First-principles data

compound  space group  system  method  remark  result
Mg2CuAs2O8  P-1  neutral missing oxygen atom (v_{O}) (site 1 of 4), cell size N_atoms = 26  r2SCAN  -  maximum displacement of a host atom from its unrelaxed position 0.351 Å
MnFeAl2  I-4m2  Zn substituting for Al (site 2 of 2), 1 in 18  PET-OMat-S (machine-learned potential)  -  energy of substitution 0.58 eV
Ba4BiP  P4/mmm  -  TM  -  DOS within ~0.4 eV of E_F 0.708 states/eV per atom
Ag2PbBr4  C2/m  (110) surface, 4.2 Å film  PBEsol  -  EA 4.70 eV
AcFBrI  -  2D sheet  HSE06  -  lattice parameter a 4.410 Å; separation of the outermost nuclei along the surface normal 4.239 Å
Co3Pt5  Cmmm  -  r2SCAN  doubtful  DOS within ~0.4 eV of E_F 0.743 states/eV per atom; spin polarization near E_F -39.47 %
Sn3Ge4  P-1  silicon-for-tin substitution (Si_{Sn}) (site 3 of 3), 1 in every 12 substituted  LDA  doubtful: it includes the strain energy of another functional's geometry  energy of substitution 0.11 eV
Ta3Mo2Fe  P4/mmm  (110) slab, film 4.5 angstroms in thickness  r2SCAN  -  net magnetic moment μ 0.39 μ_B/atom
ScI3  R-3  sheet, 2 layers  vdW-DF2  -  E_vac − E_VBM 6.50 eV
Ca4MgAg3  P4/mmm  neutral Ca vacancy, 32-atom cell  HSE06  -  DOS within ~0.4 eV of E_F 0.558 states/eV per atom
Sr4IrO6  R-3c  arsenic-for-oxygen substitution (As_{O}), 1 in every 24 substituted  r²SCAN+D3(BJ)  -  net magnetic moment of the simulation cell (spin only) 3 μ_B; maximum atom-resolved spin moment 0.527 μ_B
Sr2SbBr  R-3m  (11-20) slab, film 11.9 angstroms in thickness  HSE12  -  E_vac − E_VBM 4.05 eV
Sr2FeNiO6  Fm-3m  neutral Fe vacancy, 40-atom cell  HSEsol  -  maximum atom-resolved spin moment 3.196 μ_B
Ca4IrO6  R-3c  Al substituting for Ir, 1 in 4  r2SCAN  -  lattice parameter a 9.292 Å; lattice constant c 11.12 Å; average bond length at the dopant site (6 nearest neighbors) 1.952 Å; change in cell volume per atom -0.824 %
CaSn4O9  C2  -  r2SCAN  -  formation energy from the elements -1.93 eV/atom
Cu2ZrS3  C2/m  (001) slab, film 6.4 angstroms in thickness  r²SCAN+rVV10  -  E_surf 0.60 J/m2
TaMoAs2  P-3m1  (10-10) slab, film 11.5 angstroms in thickness  r2SCAN  -  average distance from each atom to its closest neighbor 2.519 Å; slab thickness between the outermost nuclei 10.86 Å; minimum atomic pair distance r_min 2.418 Å
LuAgSn  -  (10-10) film, about 8 Å thick, with Au for the outermost Ag  BEEF-vdW  -  workfunction 4.84 eV
Ti4WGe3  I4/mcm  (101) surface, 9.0 Å film  r2SCAN  -  average distance from each atom to its closest neighbor 2.586 Å; slab thickness between the outermost nuclei 7.757 Å; minimum atomic pair distance r_min 2.501 Å
Mg2AgGaSe2S2  Fmm2  -  r²SCAN+rVV10  -  reciprocal of the direction-averaged inverse hole effective mass 1.829 m_0; median of the optical transition energies 6.491 eV; mixing energy relative to Mg2AgGaS4 and Mg2AgGaSe4 in the I-42m structure 5.394 meV per atom
Ta3Ni2  I4/mmm  (110) slab, film 8.9 angstroms in thickness  EAM (force field)  -  E_surf 1.94 J/m2
CrW5Os2S8  P1  -  HSE06  -  mixing energy relative to W3OsS4 and Cr3OsS4 in the P-1 structure -0.494 meV per atom
Ba2SrHf2O7  I4/mmm  neutral Hf vacancy, 24-atom cell, from the pure elements  r2SCAN  -  formation enthalpy 17.28 eV
Nb4ZnSnC2  P-6m2  -  PBEsol  -  elastic constant C33 263.7 GPa; elastic constant C44 104.6 GPa; isotropic Poisson ratio (VRH) 0.262; polycrystalline longitudinal elastic wave velocity v_l 6.147 km/s; polycrystalline transverse sound velocity 3.491 km/s; Debye temperature from elastic constants 469.8 K
YSeF  P21/m  P substituting for Se (site 1 of 4), 12.5% P  HSE06  -  calculated largest energy gap near the Fermi level 1.937 eV; calculated occupied-unoccupied gap 0.000 eV
TaV2W3  P4/mmm  rhenium-for-tungsten substitution (Re_{W}) (next to 8 V and 6 W), 1 in every 12 substituted  HISS  -  DOS within ~0.4 eV of E_F 0.639 states/eV per atom
LiTiTe2  P-3m1  -  HSE06  -  maximum atom-resolved spin moment 0.970 μ_B
ScPtAu  I4mm  neutral gold-on-scandium antisite (Au_{Sc}), supercell size: 27 atoms, reference: pure elements  PBEsol  -  formation enthalpy 2.70 eV
Si  C2/m  (010) slab, 7.7 Å thick hydrogen-passivated film  r2SCAN  -  EA 3.06 eV
InAl4P4As  Imm2  neutral Al vacancy (site 2 of 4), 30-atom cell  TM  doubtful: the moment doesn't fit the electron count, so bands are partly filled on this k-mesh  calculated largest energy gap near the Fermi level 0.807 eV; calculated occupied-unoccupied gap 0.000 eV
H2MnOCl2  Pnma  -  r2SCAN  -  net magnetic moment μ 0.83 μ_B/atom
CaB2C2  I4/mcm  -  HSE12  -  calculated direct band gap 1.959 eV